Calculated properties

Q: What does r2SCAN-L give for an atomically thin sheet of monoclinic Ti$_{2}$Sn$_{3}$S$_{4}$Se$_{6}$ (Cm) (layer count 1) (remark: doubtful)?
A: The electron affinity is 5.38 eV.

Q: What does r2SCAN+D4 give for an orthorhombic Hg$_{3}$STe$_{2}$(100) slab (Imm2) (film 8.9 angstroms in thickness)?
A: The electron affinity is 4.29 eV.

Q: What does r2SCAN+rVV10 give for the (001) surface of CuCo2As2O8 (P-1) (18.7 Å film)?
A: The electron affinity is 6.22 eV.

Q: What does HSE06 give for a trigonal Rb$_{2}$NaRhCl$_{6}$(11$\bar{2}$0) slab (P$\bar{3}$m1) (film 10.4 angstroms in thickness)?
A: The electron affinity is 3.81 eV.